- BeGeN2 in Pmc2_1: r²SCAN bulk modulus 212 GPa
- NdPtAl3 in I4mm: r²SCAN bulk modulus 102 GPa
- ScPd2Sn2 in Pmmn: r²SCAN net moment 0.00 μB/atom
- In17ReSe27 in P1: r2SCAN+rVV10 volume 26.2 Å³/atom
- Mg2SnSiP4 in I-4: the study of doping limits (r2SCAN+rVV10, against HSE06's band edges) n-type doping limit below the conduction-band bottom 0.29 eV, p-type doping limit above the valence-band top 0.78 eV
- MgTa2N4 in Cmcm: HSE calculated band gap 1.29 eV
- Ca3Ni2Sn3 in Cmcm: r²SCAN energy of formation -0.56 eV/atom
- YIn17Al6O36 in P1: HSE calculated band gap with spin-orbit coupling 3.43 eV
- Ca2Pd2Ga in C2/c: r2SCAN+rVV10 volume 21.0 Å³/atom
- Nd8BiCr7O24 in P-1, (20-3) surface: r2SCAN+U surface energy 1.27 J/m2
- Ag8In7ZrTe8Se8 in C2, (11-1) surface: r2SCAN+rVV10 (remark: perhaps lowered by a distortion) surface energy 0.36 J/m2
- Y4InSe6 in Cmcm: r2SCAN+rVV10 energy of formation -1.88 eV/atom